Computed values

| Crystal | System | Theory | Remark | Thermochemical threshold energy at 0 K [eV] |
|---|---|---|---|---|
| gas-phase dissociative electron attachment e⁻ + SnCl2(OiPr) → SnCl2 + OiPr⁻ | - | CCSD(T)//ωB97X-D3(BJ) | not checked against measurements | -0.34 |
| gas-phase ion-pair formation e⁻ + Pt(C2Me2)(CO)2 → Pt(C2Me2)(CO)⁻ + CO⁺ + e⁻ | C2Me2: 2-butyne | B2GP-PLYP-D3(BJ)//ωB97X-D3(BJ) | not checked against measurements | 14.72 |
| the gas-phase ion-pair formation e⁻ + AlMe2(NEt2) → AlMe2⁻ + NEt2⁺ (rearranged) + e⁻ | - | CCSD(T)//ωB97X-D3(BJ) | not checked against measurements | 8.26 |
| gas-phase dissociative ionization e⁻ + WCl5(OtBu) → WCl5⁺ + OtBu + 2 e⁻ | - | B2GP-PLYP-D3(BJ)//ωB97X-D3(BJ) | not checked against measurements | 11.79 |
| gas-phase dissociative electron attachment e⁻ + MgPh2 → MgPh + Ph⁻ | - | B2GP-PLYP-D3(BJ)//ωB97X-D3(BJ) | not checked against measurements | 2.03 |
| gas-phase dissociative ionization e⁻ + GaCpCl2 → GaCpCl + Cl⁺ + 2 e⁻ | - | CCSD(T)//ωB97X-D3(BJ) | not checked against measurements | 17.06 |
| gas-phase dissociative ionization e⁻ + Cu(acac)(C2Me2) → Cu(acac) + MeC≡CMe⁺ + 2 e⁻ | C2Me2: 2-butyne, acac: acetylacetonato | ωB97M-V//ωB97X-D3(BJ) | not checked against measurements | 10.75 |
| the gas-phase dissociative ionization e⁻ + Cr(CO)5(NH3) → Cr(CO)4(NH3)⁺ + CO + 2 e⁻ | - | PBE0-D3(BJ)//ωB97X-D3(BJ) | not checked against measurements; the double hybrid and the other functionals disagree; a ground state's spin is unsure | 8.48 |
| Cl⁻ + TaCl3(OH)⁺ ion-pair channel of gas-phase TaCl4(OH) under electron impact | - | CCSD(T)//ωB97X-D3(BJ) | not checked against measurements | 6.98 |
| gas-phase dissociative electron attachment e⁻ + Pd(NH2)(hfac) → Pd(hfac) + NH2⁻ | hfac: hexafluoroacetylacetonato | ωB97M-V//ωB97X-D3(BJ) | not checked against measurements | 1.27 |
| gas-phase dissociative ionization e⁻ + TiH(vinyl)3 → Ti(vinyl)3⁺ + H + 2 e⁻ | - | B2GP-PLYP-D3(BJ)//ωB97X-D3(BJ) | not checked against measurements | 8.55 |
| gas-phase dissociative ionization e⁻ + Ti(CH2Ph)Cl3 → Ti(CH2Ph)Cl2⁺ (rearranged) + Cl + 2 e⁻ | - | ωB97M-V//ωB97X-D3(BJ) | not checked against measurements | 10.56 |
| gas-phase dissociative electron attachment e⁻ + YCl2(NEtMe) → YCl(NEtMe)⁻ + Cl | - | CCSD(T)//ωB97X-D3(BJ) | not checked against measurements | 4.17 |
| gas-phase ion-pair formation e⁻ + SiF2(NHtBu) → SiF(NHtBu)⁺ + F⁻ + e⁻ | - | CCSD(T)//ωB97X-D3(BJ) | not checked against measurements | 9.92 |
| gas-phase ion-pair formation e⁻ + AsMe2(NiPr2) → AsMe2⁻ + NiPr2⁺ (rearranged) + e⁻ | - | B2GP-PLYP-D3(BJ)//ωB97X-D3(BJ) | not checked against measurements | 6.36 |
| gas-phase dissociative ionization e⁻ + InCl2(hmds) → InCl(hmds)⁺ + Cl + 2 e⁻ | hmds: bis(trimethylsilyl)amido | PBE0-D3(BJ)//ωB97X-D3(BJ) | not checked against measurements | 10.41 |
| gas-phase dissociative ionization e⁻ + Zr(SiMe3)(OMe)3 → Zr(SiMe3)(OMe)2⁺ (rearranged) + OCH3 + 2 e⁻ | - | r2SCAN-D4//ωB97X-D3(BJ) | not checked against measurements | 10.24 |
| gas-phase dissociative ionization e⁻ + Mg(NMe2)2 → Mg(NMe2)⁺ + NMe2 + 2 e⁻ | - | CCSD(T)//ωB97X-D3(BJ) | not checked against measurements; a ground state's spin is unsure | 9.95 |
| the gas-phase ion-pair formation e⁻ + PdCl2(cod) → PdCl(cod)⁺ + Cl⁻ + e⁻ | cod: 1,5-cyclooctadiene | ωB97M-V//ωB97X-D3(BJ) | not checked against measurements | 6.39 |
| gas-phase dissociative ionization e⁻ + Ge(MeCp)2 → Ge(MeCp)⁺ + MeCp + 2 e⁻ | - | r2SCAN-D4//ωB97X-D3(BJ) | not checked against measurements | 7.52 |
| the gas-phase dissociative electron attachment e⁻ + NbF4(OtBu) → NbF3(OtBu) + F⁻ | - | r2SCAN-D4//ωB97X-D3(BJ) | not checked against measurements | 2.31 |
| gas-phase dissociative electron attachment e⁻ + GaMe2(iPr-amd) → GaMe2⁻ + iPr-amd | iPr-amd: N,N'-diisopropylacetamidinato | B2GP-PLYP-D3(BJ)//ωB97X-D3(BJ) | not checked against measurements | 3.56 |
| the gas-phase dissociative electron attachment e⁻ + CrCp(OH) → Cr(OH) + Cp⁻ | - | r2SCAN-D4//ωB97X-D3(BJ) | not checked against measurements | 1.42 |
| gas-phase ion-pair formation e⁻ + AlCl2(iPr-amd) → AlCl(iPr-amd)⁺ + Cl⁻ + e⁻ | iPr-amd: N,N'-diisopropylacetamidinato | PBE0-D3(BJ)//ωB97X-D3(BJ) | not checked against measurements | 7.19 |
| gas-phase ion-pair formation e⁻ + Cr(CO)4(NCMe) → Cr(CO)3(NCMe)⁻ + CO⁺ + e⁻ | NCMe: acetonitrile | PBE0-D3(BJ)//ωB97X-D3(BJ) | not checked against measurements | 13.66 |
| dissociative ionization of gaseous ScCl2(NiPr2) into ScCl(NiPr2) + Cl⁺ + 2 e⁻ by electron impact | - | r2SCAN-D4//ωB97X-D3(BJ) | not checked against measurements | 18.39 |
| gas-phase ion-pair formation e⁻ + WOCl4·C5H5N → WOCl4⁻ + C5H5N⁺ + e⁻ | py: pyridine | B2GP-PLYP-D3(BJ)//ωB97X-D3(BJ) | not checked against measurements | 6.80 |
| formation of the H2O⁺/Ru(CO)3⁻ ion pair in electron collisions with free Ru(CO)3(OH2) molecules | - | CCSD(T)//ωB97X-D3(BJ) | not checked against measurements; some of this molecule's thresholds have a large triples correction | 11.75 |
| gas-phase dissociative electron attachment e⁻ + Sn(hmds)(OH) → Sn(OH) + hmds⁻ | hmds: bis(trimethylsilyl)amido | r2SCAN-D4//ωB97X-D3(BJ) | not checked against measurements | 0.88 |
| the gas-phase dissociative ionization e⁻ + Sn(NMe2)2 → Sn(NMe2)⁺ + NMe2 + 2 e⁻ | - | CCSD(T)//ωB97X-D3(BJ) | not checked against measurements | 8.93 |
| gas-phase dissociative electron attachment e⁻ + Si(OMe)3(Me-amd) → Si(OMe)2(Me-amd)⁻ (rearranged) + OCH3 | Me-amd: N,N'-dimethylacetamidinato | PBE0-D3(BJ)//ωB97X-D3(BJ) | not checked against measurements | 3.72 |
| the gas-phase dissociative ionization e⁻ + MgCpCl → MgCp + Cl⁺ + 2 e⁻ | - | PBE0-D3(BJ)//ωB97X-D3(BJ) | not checked against measurements | 17.74 |